Simulation summary

When Ru(acac)2(CO)2(ads) → Ru(CH3C(O)CHC(CH2)O)(acac)(CO)2(ads) + H(ads) on O-precovered Ru(10-15) (5.9 O/nm²) (1.69 nm² cell, acac: acetylacetonate) is calculated with harmonic transition-state theory on RPBE//rev-vdW-DF2 (remark: the layer rearranges into a higher form than its reference, and a lower one may exist; the search may have missed a lower arrangement of the layer; may be too fast, as any rise to the separated fragments isn't counted), the log10 of the reaction probability per collision from the gas (300 °C, if the layer doesn't block it) is -34.1.
We ran DFT-r2SCAN on Mg migration by the vacancy mechanism in MoC (space group P-6m2) (on Mo's site, paired with a vacancy of Mo) and found that its Bader charge of Mg (in the lowest state) is 1.66 e, its magnetic moment of Mg (in the lowest state) is 0 μB, its relaxation volume (in the lowest state) is 1.7 Å³, its shortest Mg-C distance (in the lowest state) is 2.33 Å and its shortest Mg-Mo distance (in the lowest state) is 2.92 Å.
We ran DFT-HSE06 on interstitial H near the SiO2/4H-SiC interfaces on both polar faces (model 3) (1.7 Å into the 4H-SiC from interface 1, the Si face, (0001), of 4H-SiC against SiO2, bonded to 1 C at charge +1, bonded to 3 Si at charge -1, Fermi level at the VBM of 4H-SiC, against H2 molecules) (remark: one site in one model; not checked against measurements) and found that its formation energy (charge +1) is 0.09 eV, its formation energy (charge 0) is 2.54 eV and its formation energy (charge -1) is 3.99 eV.
When a C atom (in C6H18N3Sn; bonded to 3 H and N; one of 6 alike) of the adsorbed product of the step O-H* + Sn(NMe2)4 → O-Sn(NMe2)3* + HNMe2 on hydroxylated m-HfO2(-111) with terminal and bridging OH coverages of 2.3 and 2.3 nm⁻² (adsorbate coverage of 0.76 per nm²) is calculated with r2SCAN on r2SCAN+rVV10 geometries (remark: the product may have lower forms), the Bader charge of C (ground state) is 0.33 e, the Bader charge of C (with the core hole, counting its charge) is -0.82 e, the adsorbate's gain of Bader electrons with the core hole (which overstates the charge transfer) is 0.15 and the range of the initial-state C 1s shifts over the like atoms (highest less lowest) is 0.39 eV.
We ran LAK on r2SCAN geometries on an In atom (bonded to 5 O; 2.57 Å from the defect) at interstitial H (charge -1; as a hydroxyl; nearest metals Ga at 2.5 Å, In at 2.6 Å, In at 2.7 Å, Ga at 2.8 Å and In at 3.5 Å) in a-InGaO (In:Ga = 2:1) (remark: such values missed their lab check, which had only other elements; a learned potential made the glass; it may ionize in a larger cell; metals trap two of the electrons, and in HSE06 such forms are almost never as stable as charge +1) and found that its quadrupole coupling C_Q of ¹¹⁵In is -194 MHz.
We ran DFT-r2SCAN on a vanadium atom occupying a magnesium lattice site in magnesia (MgO) (total magnetization (μB): 1 for q = +2, 2 for q = +1) and found that its mass-weighted displacement ΔQ between the charge states (+2/+1) is 1.13 amu^½ Å and its largest displacement of an atom between the charge states (+2/+1) is 0.14 Å.
When the point defect Os_In in bixbyite indium sesquioxide (indium site having 6 oxygen neighbours, mean distance 2.18 Å, excess of spin-up over spin-down worth 2 μB at charge +3 and 3 μB at charge +2, charge +3 relaxed to a metastable form) is calculated with DD-r2SCAN, the mass-weighted displacement ΔQ between the charge states (+3/+2) is 1.93 amu^½ Å and the largest displacement of an atom between the charge states (+3/+2) is 0.12 Å.
We ran PBEsol on r2SCAN geometries on lithium diffusion via vacancies in ruthenium monosilicide (RuSi) (space group Pm-3m) (on the Si sublattice, in a pair with one Si vacancy) (remark: not checked against measurements; may not be converged with the cell's size) and found that its solute-vacancy binding energy (positive if they attract) is -0.40 eV.
We ran DFT-HSE06 on the point defect Mn_Hf in hafnon (hafnium orthosilicate) (charge -2, spin 5/2, about D2d symmetry, nucleus: Mn with 8 O at 2.17 to 2.42 Å, part of the defect and with the most spin) (remark: transition-metal guests' couplings missed their lab check; the orbital term is left out, and may be large) and found that its principal ⁵⁵Mn hyperfine value (smallest in size) is -174 MHz, its principal ⁵⁵Mn hyperfine value (middle in size) is -174 MHz, its principal ⁵⁵Mn hyperfine value (largest in size) is -178 MHz and its core-polarization part of the isotropic ⁵⁵Mn hyperfine coupling is -243 MHz.
We ran r2SCAN+rVV10 on the etch step (*Si)2(*SiCl)SiCl + Cl2(g) → (*Si)2SiCl2 + *SiCl2 (Cl2 breaking the Si-Si dimer bond; biaxially strained by -2%) on (100) silicon with a 2×1 dimer reconstruction and every dimer atom singly Cl-terminated (computational cell spanning 1.14 nm² in the surface plane) and found that its length of the new Si-Cl bond in the product (shorter of two) is 2.11 Å and its length of the new Si-Cl bond in the product (longer of two) is 2.11 Å.
When the combined attack of H3PO4 and H3O⁺ on a Si(CH3)2(NH2)-NHSiH3 cluster representing SiCN with Si–N bond rupture in aqueous medium (1 M pre-complexed etchant, +3 explicit H2O, associative route) is calculated with PBE0-D3(BJ)/SMD//B3LYP-D4 (remark: this method missed its lab check; the vibrations don't confirm a saddle; ωB97M-V's Si-N barriers are far below those from measured etch rates), the Gibbs energy barrier at 25 °C (largest rise from the reactants or any minimum reached first) is 27.0 kJ/mol and the log10 of the Eyring rate per bond in s⁻¹ (25 °C, 1 mol/L of preassociated etchant) is 8.1.
When gaseous In(Me-amd) (name: (N,N'-dimethylacetamidinato)indium) is calculated with binary-encounter-Bethe (BEB) theory on G0W0 levels//ωB97X-D3(BJ) (remark: not checked against measurements), the total electron-impact ionization cross section at 8 eV is 0.146 Å², the total electron-impact ionization cross section at 10 eV is 1.07 Å², the total electron-impact ionization cross section at 12 eV is 2.19 Å², the total electron-impact ionization cross section at 15 eV is 4.32 Å², the total electron-impact ionization cross section at 20 eV is 8.65 Å² and the total electron-impact ionization cross section at 30 eV is 14.8 Å².
When the gas-phase dissociative electron attachment e⁻ + Te(NHMe)(NEtMe) → Te(NEtMe) + NHMe⁻ is calculated with PBE0-D3(BJ)//ωB97X-D3(BJ) (remark: not checked against measurements), the thermochemical threshold energy at 0 K is 1.61 eV.
We ran HISS on a nearest-neighbor V_C–N_C pair in 4H-carborundum (one C(h) and one C(k) site, total magnetic moment 0 μB in charge state +3 and 1 μB in charge state +2, metastable configuration for charge +2) (remark: the pair isn't bound at some charges; such values missed their lab check) and found that its emission width at 0 K (electron capture at charge +3) is 0.37 eV and its emission width at 0 K (hole capture at charge +2) is 0.43 eV.
We ran PBEsol on rescaled r2SCAN geometries on a free-standing 3 nm thick (010) film of nickel monosilicide (NiSi) (space group Pnma) (18 atomic planes, ordered array of 3.5 N adatoms per nm² on the upper surface, at 300 K, current flow in the [100] direction) (remark: not checked against measurements) and found that its ballistic conductance per width is 20.2 G₀/nm, its ballistic conductance per cross-sectional area is 0.521 ×10¹⁵ S/m², its ratio to the bulk's ballistic conductance per area is 0.797, its ratio to the bulk's conductivity (at the same constant relaxation time) is 0.635 and its ratio to the clean film's ballistic conductance (along the same crystal direction) is 0.903.
We ran r2SCAN+rVV10 on the removal of one surface atom as Zr(g) on initially bare ZrN(100), after adsorbing 2.4 S per nm² (0.84 nm² cell) (remark: not checked against measurements; an upper bound) and found that its removal energy (at the easiest site found, with any ligands taken from the surface) is 8.81 eV.
When Fe_Ti at the 180° domain wall parallel to (110) in the tetragonal phase of PbTiO3 (coherently strained on SrTiO3, defect in the -1 charge state at (0.5, 0.5, 0.5) of the non-polar reference cell, areal defect density on the wall 1/91 Å⁻²) is calculated with r2SCAN on r2SCAN+rVV10 geometries (remark: not checked against measurements; uncorrected for its images' field, which can attract the wall), the binding energy to the wall (positive if they attract) is 0.027 eV and the size of its energy difference between the two domains is 0.000 eV.
We ran r2SCAN ΔSCF on r2SCAN+rVV10 geometries on an Al atom (bonded to 3 Cl, and to 3 O of the surface) of intact adsorbed Al2Cl6 on (0001)-oriented α-Al2O3 with its surface hydroxylated to 15.3 bridging OH per nm² (adsorbate coverage of 0.73 per nm²) (remark: its lab check passed, but had no case like this; partly dissociated, with a bond stretched by over 18%; its calibration, in a metal, may not carry over) and found that its core-level Al 2p3/2 binding energy (from the vacuum level of the adsorbate-free surface, calibrated to one measured line) is 79.09 eV.
When the point defect Nb_i in dipalladium silicide (Pd2Si) (space group P-62m) is calculated with DFT-r2SCAN (remark: not checked against measurements; a lower, disordered structure isn't counted), the solution energy (against bulk Nb) is 1.35 eV.
When the point defect Cr_Ti in tetragonal strontium titanium oxide (space group I4/mcm) (charge 0, spin 1, about C1 symmetry, nucleus: O with 1 Ti at 1.89 Å, 1 Cr at 2.01 Å and 2 Sr at 2.65 to 2.67 Å, 2.01 Å from the atom with the most spin) is calculated with r2SCAN on HSE06 geometries (remark: some of the distortion may be the host's own; in a test radical the isotropic part was over 25% off the all-electron value), the isotropic ¹⁷O hyperfine coupling a is 0.62 MHz and the axial ¹⁷O hyperfine coupling b (A∥ = a + 2b) is -1.39 MHz.
We ran DFT-PBEsol on the band of the antisymmetric C-H stretch of CH3 bonded to Si (2 modes per cell) at the reacting site before the step Cl* + SiMe3* → SiMe3Cl (earlier: SiMe3Cl dissociates at its bond to Cl) on Mo(110) with no preadsorbed species (cell covering 1.1 square nanometres) (remark: not checked against measurements) and found that its infrared intensity (per cell, field normal to the surface) is 2.2 km/mol.
When the recoil ejection of Si from the surface of reconstructed clean β-Si3N4(0001) (kick 50° from the outward normal at a random open azimuth to the Si atom, which has 3 Si-N bonds to the surface and lies 0.66 Å below the highest atom, 1.50 nm² cell at 0 K, one trajectory after a recoil of 22.33 eV, the departing fragment being the kicked atoms with any ligands that hung on them, less any that have broken away) is calculated with r2SCAN molecular dynamics, the kinetic energy of the departing fragment along the normal (at 60.52 fs) is 2.83 eV, the kinetic energy of the departing fragment along the normal (at 71.24 fs) is 1.84 eV and the kinetic energy of the departing fragment along the normal (at 99.06 fs) is 1.55 eV.
We ran DFT-r2SCAN on an O vacancy–F complex in the interface region of SiO2 on Si(001), model no. 3 (0.3 Å on the silicon side of interface no. 1) (remark: one site in one model; a metastable level in HSE06; the same calculation in HSE06 missed its lab check) and found that its transition level above valence band of Si (+1/0) is 0.69 eV and its transition level above valence band of Si (0/-1) is 0.67 eV.
When an O atom (bonded to 2 In and 1 Ga at 1.80 to 2.21 Å) in a-InGaO (In:Ga = 1:1) (sample 8, generated by quenching, no defect introduced) is calculated with LAK on r2SCAN geometries (remark: such values missed their lab check; a learned potential made the glass; the sign means little, as η is near 1), the quadrupole coupling C_Q of ¹⁷O is 4.11 MHz.